| Crystal | Symmetry | System | Theory | Remark | Result |
|---|---|---|---|---|---|
| monoclinic Au₃CoNi₂O₆ | C2/m | - | SevenNet-l3i5 (machine-learned potential) | not the ground state | V/N 12.0 Å^3/atom |
| CdSnO3 | P21/m | -0.75% uniaxial strain along [010] | r2SCAN+D3(BJ) | without LO-TO splitting | top zone-centre optical mode 690 cm⁻¹ |
| MgCuInTeS2 | Cm | - | HISS | - | theoretical band gap E_g 1.16 eV |
| orthorhombic ordered Mg₀.₆Zn₀.₂Cd₀.₂ | Imm2 | 1.5 GPa | rMS-RPBEl | - | density of states N(E) averaged over approximately E_F ± 0.2 eV 0.303 states/eV per atom |